DFT results

## monoclinic TiO2 (space group P2_1/m)
DFT (r2SCAN) results
ΔHf: -3.21 eV per atom
measured: TiO2 (phase not stated): formation enthalpy -939.7 kJ/mol, or -3.246 eV/atom (298.15 K)

## SrCuSb (space group P63/mmc)
DFT (r2SCAN) results
ΔHf: -0.83 eV per atom

## trigonal Ga4ZnAs4Te (space group P-3m1)
r2SCAN+rVV10 results
ΔHf: -0.36 eV per atom

## LiNi2Si4 (space group R-3m)
DFT (r2SCAN) results
ΔHf: -0.27 eV per atom

## Rb4NaY2TaO8 (space group Cmce)
r2SCAN+rVV10 results
ΔHf: -2.69 eV per atom

## BaSr3Mn2Ti2O12 (space group P-4m2)
DFT (r2SCAN) results
ΔHf: -3.02 eV per atom

## monoclinic Ni8TaZr7As8 (space group Pm)
DFT (r2SCAN) results
ΔHf: -0.89 eV per atom

## trigonal Zr2Tb4N5 (space group P-3m1)
DFT (r2SCAN) results
ΔHf: -1.73 eV per atom

## fergusonite YNbO4 (space group C2/c)
hybrid DFT (HSE06) results
ΔHf: -3.30 eV per atom

## Sr2P (space group R-3m)
DFT (r2SCAN) results
ΔHf: -1.02 eV per atom

## orthorhombic Sc2CuKS4 (space group Cmcm)
hybrid DFT (HSE06) results
ΔHf: -1.71 eV per atom

## Sc5Ni3 (space group P63/mcm)
DFT (r2SCAN) results
ΔHf: -0.31 eV per atom

## BaAg2SiTe4 (space group I-42m)
HSEsol results
ΔHf: -0.64 eV per atom

## CuHgZnScTe4 (space group I-4)
DFT (r2SCAN) results
ΔHf: -0.56 eV per atom

## monoclinic Zr5N2 (space group C2/c)
DFT (r2SCAN) results
ΔHf: -1.17 eV per atom

## CaLa2O2 (space group I4/mmm)
DFT (r2SCAN) results
ΔHf: -2.43 eV per atom

## SnMoO4F2 (space group P21/m)
r2SCAN+rVV10 results
ΔHf: -2.23 eV per atom

## MgCdS2 (space group P41212)
r2SCAN+rVV10 results
ΔHf: -1.18 eV per atom

## Os4GeSi5 (space group P21212)
DFT (r2SCAN) results
ΔHf: -0.36 eV per atom

## monoclinic Zr2U3C5 (space group C2/m)
DFT (r2SCAN) results
ΔHf: -0.55 eV per atom

## monoclinic Sb15IF48 (space group Cm)
optB86b-vdW results
ΔHf: -2.32 eV per atom

## CoV3O9 (space group C2/c)
r2SCAN+U results
ΔHf: -2.05 eV per atom

## monoclinic Sc4CO3 (space group C2/m)
DFT (r2SCAN) results
ΔHf: -2.71 eV per atom

## triclinic Li16Ni4MoO32P7 (space group P1)
r2SCAN+U results
ΔHf: -2.37 eV per atom

## LiCu4O8 (space group C2/m)
DFT (r2SCAN) results
ΔHf: -0.52 eV per atom

## orthorhombic SnNi2Co2Mn2Ge (space group Amm2)
DFT (r2SCAN) results
ΔHf: -0.18 eV per atom

## CaLaSc3RuSn2 (space group P4/mmm)
DFT (r2SCAN) results
ΔHf: -0.75 eV per atom

## Al2CO (space group Pna21)
DFT (r2SCAN) results
ΔHf: -1.43 eV per atom

## orthorhombic CoZr3 (space group Pnma)
BEEF-vdW results
ΔHf: -0.17 eV per atom

## rhombohedral Ag24Si7BO32 (space group R3)
DFT (r2SCAN) results
ΔHf: -1.16 eV per atom

## orthorhombic GdSI (space group Pmmn)
r2SCAN+rVV10 results
ΔHf: -2.03 eV per atom

## orthorhombic CsAsS6 (space group Pmn2_1)
r2SCAN+rVV10 results
ΔHf: -0.39 eV per atom